DFT results

Within r2SCAN, Hf$_{2}$Pd$_{3}$Cu$_{3}$ (No. 155) is found to have a permittivity at 633 nm (ε1) of 12 and a permittivity at 633 nm (ε2) of 27. TaNbMn2 (Fm-3m) was studied in r2SCAN, where its mean Bader basin volume (Ta) equals 14.9 Å³, its mean Bader basin volume (Nb) equals 13.8 Å³ and its mean Bader basin volume (Mn) equals 13.9 Å³.